Sr2RhAl [R3m] | DFT (PBEsol) | bulk modulus B0: 27 GPa